First-principles data

[HSE06 (partly with r2SCAN force constants) + T-matrix and Boltzmann transport] 3C-carborundum (F-43m, #216), silver on the carbon site, defect charge +3, concentration 1e20 cm⁻³, carrier-phonon scattering not included (remark: the same calculation in r2SCAN missed its lab check on dopants that give free carriers; the defect's scattering is probably a little low; from a small supercell, whose images affect the defect strongly): lattice thermal conductivity at 300 K with a boundary scattering length of 20 nm = 29.6 W/(m·K), lattice thermal conductivity at 300 K with a boundary scattering length of 100 nm = 65.9 W/(m·K), lattice thermal conductivity at 300 K with a boundary scattering length of 1000 nm = 118 W/(m·K)